DFT results

## O vacancy near the interface of m-HfO2(001) on a-SiO2, 6.0 Å into the amorphous SiO2 from interface 1, total charge 0, reaction: Si-Si + H2 → Si-H + H-Si
r²SCAN results
remark: one path at one site in one model; an end point may not be fully relaxed; the path dips below its start; the reactants have a lower arrangement; only H's modes are counted; not checked against measurements
zero-point vibrational energy (ZPVE) correction to the forward barrier height, with H: 0.039 eV
ZPE correction to the forward barrier (D): 0.028 eV
ZPE(transition state) − ZPE(final state) for hydrogen: -0.103 eV
zero-point energy correction to the reverse barrier for deuterium: -0.073 eV
ΔE_ZPE (reaction, H): 0.142 eV
ΔE_ZPE (reaction, D): 0.101 eV